C6H4Cl4GaNSTe in P-1 by r²SCAN+rVV10 shifted to the HSE06 gap -> zero-frequency electronic refractive index 2.11, optical permittivity ε_opt 4.46, n at 589 nm 2.68, long-wavelength birefringence 0.719, optical birefringence at 589 nm 1.727, direct-transition absorption onset at α = 1 × 10⁴ cm⁻¹ 1.79 eV